Simulation summary

RbSmSe2 in R-3m, electrons by r²SCAN + spin-orbit coupling => thermoelectric power (TEP) at room temperature with doping of 1e+18 per cubic centimetre -531 μV K⁻¹, thermoelectric power (TEP) at room temperature with doping of 1e+19 per cubic centimetre -334 μV K⁻¹, thermoelectric power (TEP) at room temperature with doping of 1e+20 per cubic centimetre -153 μV K⁻¹, thermoelectric power (TEP) at room temperature with doping of 1e+21 per cubic centimetre -42 μV K⁻¹
hexagonal Rb3Bi, hole carriers by HSE06 + spin-orbit coupling => maximum S²σ/τ at room temperature 17 ×10¹⁰ W/(m K² s), maximum S²σ/τ at 600 K 14 ×10¹⁰ W/(m K² s), maximum S²σ/τ at 900 K 6.5 ×10¹⁰ W/(m K² s)
tetragonal EuVO4 in No. 141 by r²SCAN and HSE06 => optical permittivity ε_opt 3.89, ionic part of the relative permittivity 11.2, refractive index n 1.97, double refraction 0.209, reflectivity below the band gap 0.107, electronic polarisability 9.78 Å³ per formula unit
BaB2S4 in No. 9 by DFT-r2SCAN => constant-volume specific heat capacity at 298 K 0.467 kJ/(kg K)